Calculations on TlLiCsSb (R3m) with r²SCAN+rVV10 yield a calculated smallest same-k valence-to-conduction gap with SOC of 0.74 eV.

Calculations on AgKRbI3 (P2_1/m) with r²SCAN+rVV10 yield a calculated smallest same-k valence-to-conduction gap with SOC of 2.72 eV.

Calculations on TlBa2BiS5 (Cmc21) with r²SCAN+rVV10 yield a calculated smallest same-k valence-to-conduction gap with SOC of 1.13 eV.

Calculations on AcNaSiSe4 (P2_1/m) with r²SCAN+rVV10 yield a calculated smallest same-k valence-to-conduction gap with SOC of 2.56 eV.

With r²SCAN+rVV10, we obtain for Tl6MgCl8 (Fm-3m) a calculated smallest same-k valence-to-conduction gap with SOC of 2.63 eV.

Calculations on GaBa2SbS5 (Cmc2_1) with r²SCAN+rVV10 yield a calculated smallest same-k valence-to-conduction gap with SOC of 1.83 eV.

With r²SCAN, we obtain for NH4KI2 (I4_1/amd) a calculated smallest same-k valence-to-conduction gap with SOC of 3.98 eV.

With r²SCAN+rVV10, we obtain for TiAu3KSe4 (P-43m) a calculated smallest same-k valence-to-conduction gap with SOC of 0.72 eV.

Calculations on Tl3CeBr7 (Cm) with r²SCAN+rVV10 yield a calculated smallest same-k valence-to-conduction gap with SOC of 0.72 eV.

Calculations on BiGaIr2Nb2 (I-42d) with r²SCAN yield a calculated smallest same-k valence-to-conduction gap with SOC of 0.69 eV.

With r²SCAN, we obtain for CaGaSnH (P3m1) a calculated smallest same-k valence-to-conduction gap with SOC of 1.09 eV.

With r²SCAN+rVV10, we obtain for UCa2Rb2Se6 (C2/m) a calculated smallest same-k valence-to-conduction gap with SOC of 0.87 eV.

Calculations on Y2SbH3 (C2/m) with r²SCAN yield a calculated smallest same-k valence-to-conduction gap with SOC of 0.60 eV.

With r²SCAN, we obtain for YInTeO6 (P-31c) a calculated smallest same-k valence-to-conduction gap with SOC of 3.63 eV.

Calculations on PdHgK2F6 (P2_1/c) with r²SCAN yield a calculated smallest same-k valence-to-conduction gap with SOC of 2.32 eV.

Calculations on MgSn5Te6 (C2/m) with r²SCAN+rVV10 yield a calculated smallest same-k valence-to-conduction gap with SOC of 0.23 eV.